Computed values

Crystal  Symmetry  Theory  Result
B₄PoO₈  C2/c  r2SCAN meta-GGA  volume per atom 8.7 Å³ per atom
C₁₇H₁₅BrO  P1̄  r2SCAN+rVV10  C–H nearest-neighbor distance 1.08 angstrom; C–O nearest-neighbor distance 1.23 angstrom; shortest C–C bond length 1.35 angstrom; C–Br nearest-neighbor distance 1.90 angstrom